First-principles data

## LaTaN2O [Fmmm, #69], uniaxial strain ε = -3% along [100]
DFT (PBEsol) results
volume per atom: 13 Å³ per atom

## LiH4PCO3 [P2_1/c, #14], uniaxial strain ε = +1.2% along [010]
HSE06+D3(BJ) results
remark: doubtful: the cell may not be fully relaxed
average electron effective mass: 0.63 mₑ

## Ga5Al3Sb5As3 [Pm]
DFT (r2SCAN) results
average Sb-site bond length (4 nearest neighbors): 2.683 Å

## LaPtSbO6 [P312]
DFT (LDA) results
calculated E_g: 2.3 eV

## MnPd5Bi [P4/mmm, #123], up-up-down spin configuration
optB86b-vdW results
net magnetic moment μ: 0.2 μB per atom

## IF3 [P-1, #2]
rev-vdW-DF2 results
remark: doubtful: it relaxed to a cell whose proportions differ from the given one's by over 8%
average electron effective mass: 2.16 mₑ

## Cs4HClBr2 [P2/m, #10]
DFT (LDA) results
enthalpy of formation: -1.6 eV per atom

## Mo2V2STe7 [P3m1, #156], uniaxial strain ε = +1% along [0001]
rev-vdW-DF2 results
mean density of states in a window of roughly ±0.4 eV centred on E_F: 0.499 states/eV per atom
spin polarisation of the electronic states near the Fermi level: -9.20 %
maximum local spin moment: 0.815 μB
strain energy per atom: 0.234 meV atom⁻¹
uniaxial stress (tension positive): 0.353 GPa

## NaTbO2 [R-3m]
MACE-MPA-0 (machine-learned potential) results
volume per atom: 14 Å³ per atom

## AgAu2Sb [P4/mmm, #123], keeping the InAu2Sb lattice
hybrid DFT (HSE06) results
calculated E_g: 0.0 eV

## InB4P3Sb2 [R3m, #160]
DFT (LDA) results
mean density of states in a window of roughly ±0.2 eV centred on E_F: 0.092 states/eV per atom

## Ga7N2P2Sb3 [R3m], on the lattice of In7N2P2Sb3
DFT (PBEsol) results
mean density of states in a window of roughly ±0.4 eV centred on E_F: 0.289 states/eV per atom

## LiAuZn2Ge [I4mm, #107]
DFT (PBEsol) results
enthalpy of formation: -0.2 eV per atom

## HfTa2WO10 [P4, #75], external pressure of 10 GPa
hybrid DFT (HSE06) results
absorption edge at α = 10 μm⁻¹: 5.253 eV
spectral reflectance at 589 nm: 12.75 %
optical constant n at 589 nm: 2.111
k (589 nm): 0.000
optical constant n at 193 nm: 2.527

## Ba2CaMnO6 [Fm-3m, #225]
DFT (PBEsol) results
net magnetic moment μ: 0.1 μB per atom

## Ge4S3Te [C2/m]
PET-OMat-S (machine-learned potential) results
remark: without LO-TO splitting
highest Γ-point phonon frequency: 197 cm-1

## CdGeAs2 [Ama2, #40]
MACE-MPA-0 (machine-learned potential) results
lowest zone-center optical phonon frequency (negative if imaginary): 19.22 cm-1

## P [R-3m, #166], +2.4% strain along [0001], no Poisson relaxation
vdW-DF2 results
strain energy per atom: 0.762 meV atom⁻¹
uniaxial stress (tension positive): 0.365 GPa

## InGaAl2Sb4 [P222, #16]
DFT (PBEsol) results
volume per atom: 24 Å³ per atom

## PtAu2Fe4 [Cmmm, #65]
MS-B86bl results
mean density of states in a window of roughly ±0.2 eV centred on E_F: 0.672 states/eV per atom
spin polarisation of the electronic states near the Fermi level: -57.46 %
maximum local spin moment: 2.795 μB

## Sc5Si4 [C2/m, #12]
PET-MAD-S 1.6 (machine-learned potential) results
enthalpy of formation: -0.8 eV per atom

## FePt2 [I4_1/amd, #141]
DFT (r2SCAN) results
remark: not the ground state
net magnetic moment μ: 0.0 μB per atom

## Cd3Zn2Se3Te2 [Cm, #8], uniaxial strain ε = -1.5% along [100]
evGW0@r²SCAN results
calculated minimum direct band gap: 1.617 eV

## Ta3Os [Pm-3n, #223], uniaxial strain ε = +1.5% along [110]
hybrid DFT (HSE06) results
calculated E_g: 0.0 eV

## C6H8FNSe2 [P4_1, #76]
r²SCAN+D3(BJ)-ATM results
enthalpy of formation: -0.1 eV per atom

## Pd2AuCoSn4 [P-3m1, #164]
DFT (r2SCAN) results
calculated E_g: 0.0 eV

## Rb2PdS2 [Cmc2_1, #36]
DFT (PBEsol) results
remark: without LO-TO splitting
highest Γ-point phonon frequency: 324 cm-1

## Ti3Cu [Pm-3m, #221], -0.5% (110) biaxial strain
rSCAN results
mean density of states in a window of roughly ±0.2 eV centred on E_F: 1.554 states/eV per atom
mean Fermi velocity ⟨v_F⟩: 1.665 10⁵ m/s

## Mg5BeS3Se3 [P3m1, #156]
DFT (r2SCAN) results
average electron effective mass: 0.25 mₑ

## LaCoSb [I41md]
DFT (PBEsol) results
remark: without LO-TO splitting
highest Γ-point phonon frequency: 254 cm-1

## KGdRu2O6 [P4/mmm, #123]
LAK results
spin polarisation of the electronic states near the Fermi level: -83.60 %

## KGaTe2 [I-42d], on the lattice of AgGaTe2
MN15 results
calculated E_g: 4.1 eV